Simulation summary

When nonpolar orthorhombic Pbcn Hf$_{0.5}$Zr$_{0.5}$O$_2$ co-doped with 6.25% Sc on the cation sublattice and 3.12% Cl on the anion sublattice (fully relaxed, single Hf$_{15}$Zr$_{15}$Sc$_2$O$_{62}$Cl$_2$ SQS) is calculated with r2SCAN+rVV10, the CN_eff(Sc) is 5.1, the average bond length of Sc is 2.081 Å, the CN_eff(Hf) is 5.7, the average bond length of Hf is 2.080 Å, the CN_eff(Zr) is 5.6 and the average bond length of Zr is 2.097 Å.
We ran r2SCAN+rVV10 on a rutile TiO$_2$ supercell (16 formula units) with 2 Sc and 1 Mo substituting for Ti atoms (lowest-total-energy arrangement found, relaxed lattice and positions, Fmm2) (remark: not checked against measurements; the rutile cell can't hold a distortion that may lower it; functionals give different space groups) and found that its CN_eff(Sc) is 6, its max. Sc displacement from ideal site is 0.04 Å, its average Mo bond length is 1.889 Å, its minimum bond length around Mo is 1.845 Å, its CN_eff(Mo) is 5.6 and its max. Mo displacement from ideal site is 0.12 Å.
When HfO$_2$ (Pbcn, SG 60) with scandium at 6.25% of cation sites, charge neutrality being kept by oxygen vacancies at 1.56% of oxygen sites (in-plane cell vectors of the polar phase's (111) plane scaled by +3% biaxial strain, own orientation of lowest energy, one special quasi-random Hf$_{30}$Sc$_2$O$_{63}$ cell) is calculated with r2SCAN+rVV10, the CN_eff(Sc) is 5.3, the average bond length of Sc is 2.082 Å, the CN_eff(Hf) is 5.8, the average bond length of Hf is 2.086 Å, the CN_eff(O) is 2.9 and the average bond length of O is 2.087 Å.